Calculated properties

## wurtzite MgS (P63mc)
DFT (PBEsol) results
single-crystal elastic constant C44: 17.67 GPa
Poisson's ratio from the Hill-averaged bulk and shear moduli: 0.361
vL (polycrystal): 6.283 km s⁻¹
polycrystalline transverse sound velocity: 2.930 km s⁻¹
ΘD (elastic): 347.8 K